{"formula": "4H-silicon carbide", "case": "silicon-site molybdenum, 4H polytype, charge -1, spin 3/2, on the quasi-cubic site of Si, about Cs symmetry, nucleus: Si with 4 C at 1.85 to 1.89 Å, 3.11 Å from the atom with the most spin, mean of 2 alike", "xc": "HSE", "remark": "the isotropic part lacks core polarization", "smallest-magnitude principal value of the ²⁹Si hyperfine tensor [MHz]": -25.3, "middle principal silicon-29 HFC value by magnitude [MHz]": -25.6, "²⁹Si A-tensor eigenvalue of greatest magnitude [MHz]": -28.6}
{"formula": "diamond cubic silicon", "sg": "Fd-3m", "case": "selenium–sulfur defect pair (Se_Si–S_Si), charge +1, spin 1/2, about C3v symmetry, nucleus: Si with 4 Si at 2.35 to 2.36 Å, 3.86 Å from the atom with the most spin, mean of 3 alike", "xc": "HSE", "remark": "probably depends on the cell's size; sensitive to the k-mesh; the isotropic part lacks core polarization", "smallest-magnitude principal value of the ²⁹Si hyperfine tensor [MHz]": -14.3, "middle principal silicon-29 HFC value by magnitude [MHz]": -14.4, "²⁹Si A-tensor eigenvalue of greatest magnitude [MHz]": -15.8}
{"formula": "α-quartz SiO2", "sg": "P3221", "case": "Zr on Si's site next to interstitial O, charge +1, spin 1/2, about C1 symmetry, nucleus: Si with 4 O at 1.60 to 1.62 Å, 3.61 Å from the atom with the most spin", "xc": "HSE", "remark": "the isotropic part lacks core polarization", "smallest-magnitude principal value of the ²⁹Si hyperfine tensor [MHz]": 0.14, "middle principal silicon-29 HFC value by magnitude [MHz]": 0.98, "²⁹Si A-tensor eigenvalue of greatest magnitude [MHz]": 1.09}
{"formula": "β-silicon nitride", "sg": "P63/m", "case": "titanium–silicon defect pair (Ti_Si–Si_N), charge 0, spin 1/2, on the N site with 3 Si at a mean 1.73 Å, about Cs symmetry, nucleus: Si with 3 N at 1.85 to 1.99 Å, part of the defect, 2.64 Å from the atom with the most spin", "xc": "HSE", "remark": "the isotropic part lacks core polarization", "smallest-magnitude principal value of the ²⁹Si hyperfine tensor [MHz]": 0.47, "middle principal silicon-29 HFC value by magnitude [MHz]": 5.56, "²⁹Si A-tensor eigenvalue of greatest magnitude [MHz]": 6.99}
{"formula": "sinoite (disilicon dinitride oxide)", "case": "silicon-site manganese, charge +1, spin 1, about C1 symmetry, nucleus: Si with 1 O at 1.61 Å and 3 N at 1.71 to 1.76 Å, 3.0 Å from the atom with the most spin, mean of 2 alike", "xc": "HSE", "remark": "the isotropic part lacks core polarization", "smallest-magnitude principal value of the ²⁹Si hyperfine tensor [MHz]": -5.94, "middle principal silicon-29 HFC value by magnitude [MHz]": -6.14, "²⁹Si A-tensor eigenvalue of greatest magnitude [MHz]": -9.20}